Calculations on tetragonal (P42/nmc) HfO2 with Al on 12.5% of the cation sites and compensating vacancies on 3.12% of the O sites, with the dopants filling adjacent cation planes in turn, normal to the polar phase's a axis (variable-cell relaxation to zero stress, Hf28Al4O62 supercell) with r²SCAN+rVV10 (remark: this method missed its lab check; the tetragonal cell is distorted, and is tetragonal only on average) yield an energy relative to the polar Pca21 phase of 9.8 meV per formula unit. Calculations on a Cl atom (bonded to 3 W of the surface) of reacted AlMe2Cl (split into C2H6Al (on W) and Cl (on W)) on clean W(110) (surface coverage 0.88 nm⁻²) with r²SCAN+rVV10 (remark: other products may be lower) yield a shortest bond length Cl-W (to the surface) of 2.50 Å, a longest bond length Cl-W (to the surface) of 2.57 Å and a height above the adsorbate-free surface's top heavy atom of 1.9 Å. With transition-state theory on optB88-vdW//r²SCAN+rVV10, we obtain for the reaction [C6H6N]* + Ru(C6H6)(chd) → [C6H6N]Ru(C6H6)* + chd (Ru(C6H6)(chd) = (benzene)(1,3-cyclohexadiene)ruthenium) at a full inhibitor layer of aniline (bound by aniline → C6H6N* + ½ H2; 4.5 per nm²) on clean (100)-oriented TiN surface (1.78 nm² surface unit cell, gas-phase pressure of 10 Pa) (remark: not checked against measurements; from a constrained structure, not a true saddle; with estimated vibrations) a Arrhenius activation energy of the reaction from the adsorbed state (250 °C) of 5.47 eV, a log10 of the rate constant of the reaction from the adsorbed state in s⁻¹ (250 °C) of -39.7 and a log10 of the reaction probability per collision (250 °C) of -51.9. With ωB97X-D3(BJ), we obtain for the post-reaction complex of the ligand exchange MoO2F2 + AlH3 → MoH(O)2F + AlH2F in the gas phase (in the singlet electronic state) a Mo-F distance (bond that the reaction breaks) of 3.68 Å, a Mo-F Mayer bond order (bond that the reaction breaks) of 0.00, a Al-H distance (bond that the reaction breaks) of 3.44 Å, a Al-H Mayer bond order (bond that the reaction breaks) of 0.00, a Mo-H distance (bond that the reaction forms) of 1.68 Å and a Mo-H Mayer bond order (bond that the reaction forms) of 0.94. Calculations on a Ti monovacancy in titanium disilicide (Fddd, no. 70) (a < b < c axis setting) with PBEsol + defect scattering theory (remark: not checked against measurements) yield a residual resistivity in the dilute limit (averaged over directions) of 34.2 μΩ cm per at.%. Calculations on the reaction Ru(EtCp)(dmpd)* → Ru(EtCp)* + dmpd* on Ru(0001) precovered with 1.3 dmpd per nm² (1.59 nm² cell, dmpd: 2,4-dimethylpentadienyl) with optB88-vdW//rev-vdW-DF2 (remark: the same calculation in rev-vdW-DF2 missed its lab check on clean surfaces' barriers; only an estimate, as no saddle converged) yield an activation barrier from the adsorbed reactant of 1.20 eV. With DFT-r2SCAN, we obtain for Se on O's site in α-quartz SiO2 (P3221) (net spin 2 μB at charge +2 and 1 μB at charge +1, in a metastable form at charge +2) (remark: one vibration describes it poorly; such values missed their lab check) an effective phonon energy (charge +2, along the +2/+1 configuration coordinate) of 52 meV, a Huang Rhys factor (charge +1, from the geometry of charge +2) of 43 and an effective phonon energy (charge +1, along the +2/+1 configuration coordinate) of 34 meV. Calculations on the etch step (*Si)SiH2F + HF(g) → *SiH + SiH2F2(g) (HF breaking the last Si-Si back bond) on Si(111) terminated with one H per outermost Si atom (1.15 nm² slab cell) with HSE06-D3(BJ)//r²SCAN+rVV10 (remark: r2SCAN+rVV10 missed its lab check on barriers) yield an activation barrier (from the adsorbed state) of 1.55 eV, a transition-state energy (relative to the separated reactants) of 1.27 eV and a reverse barrier (from the adsorbed products) of 2.46 eV.